[HSE06] AlS₂Sn (R3̄m), (112̄0)-oriented surface, 6.9-Å-thick slab (remark: doubtful: it includes the strain energy of another functional's geometry): surface energy = 0.3 J/m²
[HLE17] CrN₅Ti₂Zr₂ (I4mm), neutral V_Ti (site 1 of 2), supercell of 50 atoms (remark: not the ground state): density of states within about 0.4 eV of the Fermi level = 0.362 states/eV per atom, spin polarisation near the Fermi level = 10.82 %, largest spin moment on one atom = 3.428 μB
[PBEsol] Zr2GaSe3S (C2/m): mean distance from Se to its 4 nearest neighbours = 2.746 Å, mean distance from S to its 4 nearest neighbours = 2.695 Å
[PBEsol] As₈Ge₃Hg₂Mg₂Pb (C2): volume = 26 Å³ per atom
[PET-OMat-S (machine-learned potential)] Co₂Ge₂Ti₃Zr (Pm): volume = 16 Å³ per atom
[vdW-DF2] Co₂Mn (Cmcm), (001)-oriented surface, 9.7-Å-thick slab (remark: doubtful): work function = 5.4 eV
[r2SCAN] AlCu₆ (R3̄m): energy of formation = 0.0 eV per atom
[HISS] AuIn₃Ni₂Y₃ (P31m), neutral V_Ni, supercell of 27 atoms: density of states within about 0.4 eV of the Fermi level = 0.448 states/eV per atom
[r2SCAN] CoCr₂ (I4/mmm), (101)-oriented surface, 9.4-Å-thick slab: surface energy = 3.5 J/m²
[PET-OMat-S+D3(BJ) (machine-learned potential)] Br₄Cs₂I₂Sn (I4/mmm): volume = 39 Å³ per atom
[r2SCAN] Ga₂HfZn₂ (Cmcm): volume = 16 Å³ per atom
[r2SCAN] Ca2GaBi4 (I4/mmm), neutral Ga vacancy, 28-atom cell: mean outward shift of the defect site's first shell of neighbours = -0.025 Å, largest shift of a host atom = 0.037 Å